Calculated properties

* SiHCl₃ adsorbate on a hydroxylated In₂O₃(111) surface (bixbyite structure) with a bridging OH coverage of 3.4 per nm², coverage 0.56 per nm², reacted: split into SiCl3 (on O) and H (on O), 1 Si-H bond opened: r2SCAN+rVV10 (remark: not checked against measurements; electrons probably enter the slab's conduction band, so it's sensitive to the cell and method; other products may be lower) reactive adsorption energy from the gas (negative if exothermic) -1.45 eV
* MoCl₅ adsorbed on the clean Ti(0001) surface, coverage 0.84 per nm², reacted: split into MoCl2 (on Ti) and 3 × Cl (on Ti), 3 Mo-Cl bonds opened: r2SCAN+rVV10 (remark: this method missed its lab check; the slab's magnetism is unchecked; the slab's magnetism is probably much exaggerated; other products may be lower) reactive adsorption energy from the gas (negative if exothermic) -11.73 eV
* adsorption structure of Si₂Cl₆ on bare, non-hydroxylated m-HfO₂(001), coverage 0.95 per nm², reacted: split into Si2Cl4 (on O) and 2 × Cl (on Hf), 2 Si-Cl bonds opened: RPBE-D3//r2SCAN+rVV10 (remark: not checked against measurements; the surface is metastable, as it has a lower form; other products may be lower) reactive adsorption energy from the gas (negative if exothermic) -3.76 eV
* WF₆ on AlN(101̄0) with OH on all top Al sites and H on all top N sites, one per site, coverage 1.08 per nm², reacted: WOF6 (with O from the surface, on Al): r2SCAN+rVV10 (remark: not checked against measurements; the surface is metastable, as it has a lower form; other products may be lower) reactive adsorption energy from the gas (negative if exothermic) -1.51 eV
* ClF₃ on H-terminated Si(110), all top-layer Si dangling bonds capped by H, coverage 0.80 per nm², reacted: split into Cl (on Si) and 3 × F (on Si), 3 Cl-F bonds opened: RPBE-D3//r2SCAN+rVV10 (remark: not checked against measurements; other products may be lower) reactive adsorption energy from the gas (negative if exothermic) -9.97 eV